First-principles data

With r2SCAN+rVV10, we obtain for a surface Ga atom (bonded to 4 O, and to N of the adsorbate; 1.0 Å below the adsorbate-free surface's top heavy atom) beside the adsorbed product of the step O-H* + Hf(NMe2)4 → O-Hf(NMe2)3* + HNMe2 on a-InGaZnO4 functionalized with OH at 6.9 groups/nm² (adsorbed at a surface density of 0.86 × 10¹⁴ per cm²) (remark: one small patch, and a learned potential made the glass; the surface is metastable, as it has a lower form; the product may have lower forms) a shortest bond length Ga-O of 1.86 Å, a longest bond length Ga-O of 2.04 Å and a bond length Ga-N (to the adsorbate) of 1.99 Å.